Calculated properties

beta-trisilicon tetranitride in P6_3/m, hexagonal, substitutional Y impurity at the Si site (Y_Si), total magnetic moment 1 μB for q = 0 and 0 μB for q = -1
functional: DD-r²SCAN
remark: such values missed their lab check
vertical emission energy for recombination of a conduction band electron with the defect in charge state 0: 4.83 eV
vertical photoionisation energy for electron release from charge state -1: 6.54 eV
vertical photoluminescence energy for hole capture at charge -1: 0.41 eV
vertical photoionization energy for hole emission from charge state 0: 2.12 eV

4H-carborundum, carbon divacancy (V_C–V_C), C(h) and C(k) sites, total magnetization 0 μ_B (q = +2) and 1 μ_B (q = +1)
functional: HISS
remark: such values missed their lab check
vertical emission energy for recombination of a conduction band electron with the defect in charge state +2: 1.47 eV
vertical photoionisation energy for electron release from charge state +1: 2.68 eV
vertical photoluminescence energy for hole capture at charge +1: 1.00 eV
vertical photoionization energy for hole emission from charge state +2: 2.21 eV

quartz (silicon(IV) oxide) in P3_221, trigonal, Fe interstitial defect (Fe_i), total magnetic moment 4 μB for q = +2 and 3 μB for q = +1
functional: DFT-r2SCAN
remark: such energies were too low in their lab check
vertical emission energy for recombination of a conduction band electron with the defect in charge state +2: 2.77 eV
vertical photoionisation energy for electron release from charge state +1: 5.00 eV
vertical photoluminescence energy for hole capture at charge +1: 1.61 eV
vertical photoionization energy for hole emission from charge state +2: 3.83 eV

m-hafnium(IV) oxide, substitutional Bi impurity at the Hf site (Bi_Hf), total magnetic moment 1 μB for q = 0 and 0 μB for q = -1
functional: DFT-HSE06
remark: one charge is never the lowest (negative U); the host also self-traps holes; such energies were too low in their lab check
vertical photoluminescence energy for hole capture at charge -1: 1.07 eV
vertical photoionization energy for hole emission from charge state 0: 2.91 eV

wurtzite gallium mononitride, substitutional Au impurity at the Ga site (Au_Ga), total magnetic moment 2 μB for q = 0 and 1 μB for q = -1
functional: DD-r²SCAN
remark: such values missed their lab check
vertical emission energy for recombination of a conduction band electron with the defect in charge state 0: 1.45 eV
vertical photoionisation energy for electron release from charge state -1: 2.36 eV
vertical photoluminescence energy for hole capture at charge -1: 1.33 eV
vertical photoionization energy for hole emission from charge state 0: 2.24 eV

elemental silicon-I, Re interstitial defect (Re_i), total magnetic moment 0 μB for q = +1 and 1 μB for q = 0
functional: DD-r²SCAN
remark: such values missed their lab check
vertical emission energy for recombination of a conduction band electron with the defect in charge state +1: 0.41 eV
vertical photoionisation energy for electron release from charge state 0: 0.46 eV
vertical photoluminescence energy for hole capture at charge 0: 0.69 eV
vertical photoionization energy for hole emission from charge state +1: 0.73 eV

indium gallium zinc oxide in P2/m, monoclinic, Al–vacancy defect pair (Al_Zn–V_O), ordered cation arrangement, at the O site with 2 Ga and 2 Zn nearest neighbours, mean distance 2.03 Å, net magnetization 1 μB in charge state +2 and 0 μB in charge state +1, metastable structure in charge state +2
functional: DFT-HSE06
remark: one charge is never the lowest (negative U); the pair isn't bound at some charges; such energies were too low in their lab check
vertical emission energy for recombination of a conduction band electron with the defect in charge state +2: 0.28 eV
vertical photoionisation energy for electron release from charge state +1: 2.72 eV
vertical photoluminescence energy for hole capture at charge +1: 0.30 eV
vertical photoionization energy for hole emission from charge state +2: 2.74 eV

sapphire (aluminum(III) oxide), substitutional Ru impurity at the Al site (Ru_Al), total magnetic moment 1 μB for q = 0 and 0 μB for q = -1
functional: DFT-r2SCAN
remark: such energies were too low in their lab check
vertical emission energy for recombination of a conduction band electron with the defect in charge state 0: 2.43 eV
vertical photoionisation energy for electron release from charge state -1: 4.53 eV
vertical photoluminescence energy for hole capture at charge -1: 2.62 eV
vertical photoionization energy for hole emission from charge state 0: 4.72 eV

wurtzite AlN in P63mc, Si on N's site, net spin 1 μB at charge 0 and 0 μB at charge -1
functional: DFT-HSE06
remark: such energies were too low in their lab check
vertical emission energy for recombination of a conduction band electron with the defect in charge state 0: 1.96 eV
vertical photoionisation energy for electron release from charge state -1: 3.35 eV
vertical photoluminescence energy for hole capture at charge -1: 2.25 eV
vertical photoionization energy for hole emission from charge state 0: 3.63 eV

diamond-cubic Ge in Fd-3m, interstitial C, net spin 0 μB at charge 0 and 1 μB at charge -1
functional: HISS
remark: the spin is unsure; a lower electronic state was found; such values missed their lab check
vertical emission energy for recombination of a conduction band electron with the defect in charge state 0: 0.09 eV
vertical photoionization energy for hole emission from charge state 0: 0.97 eV

ordered Hf0.5Zr0.5O2 in Pc, monoclinic, substitutional Mn impurity at the Hf site (Mn_Hf), total magnetic moment 4 μB for q = -1 and 5 μB for q = -2
functional: HISS
remark: the host also self-traps holes; such values missed their lab check
vertical photoluminescence energy for hole capture at charge -2: 1.51 eV
vertical photoionization energy for hole emission from charge state -1: 4.77 eV

β-gallium sesquioxide in C2/m, monoclinic, substitutional As impurity at the O site (As_O), at the O site with 3 Ga neighbors (average distance 1.91 Å), spin moment 0 μB in the +1 charge state and 1 μB in the 0 charge state, with the +1 charge state in a metastable structure
functional: DFT-HSE06
remark: a lower electronic state was found; one charge is never the lowest (negative U); the host also self-traps holes; such energies were too low in their lab check
vertical photoluminescence energy for hole capture at charge 0: 1.18 eV

monoclinic zirconium(IV) oxide in P2_1/c, monoclinic, substitutional Ru impurity at the Zr site (Ru_Zr), total magnetic moment 2 μB for q = 0 and 1 μB for q = -1
functional: DFT-r2SCAN
remark: such energies were too low in their lab check
vertical emission energy for recombination of a conduction band electron with the defect in charge state 0: 1.15 eV
vertical photoionisation energy for electron release from charge state -1: 2.65 eV